formula & space group & case & theory & computed largest gap near EF [eV] & computed energy gap between occupied and unoccupied states [eV] \\
\hline
titanium tin sulfide TiSnS4 & #156 & neutral interstitial sulfur (S_i), 36-atom cell & r2SCAN0 & 1.792 & 1.792 \\